DFT results

| formula | symmetry | system | theory | result |
|---|---|---|---|---|
| Ir3Co4Pt | P4mm | - | PET-OMat-S (machine-learned potential) | elastic stiffness coefficient c44 150.5 GPa; Hill-averaged Poisson ratio 0.276; longitudinal sound speed in the polycrystalline material 4.892 km s⁻¹; shear sound speed (polycrystalline) 2.722 km s⁻¹; θ_D^el 384.9 K |
| ordered Na2CaGeI0.5Cl5.5 | P1 | far pair | r²SCAN+rVV10 | pair interaction energy E_int (negative values indicate attraction) 0.146 eV |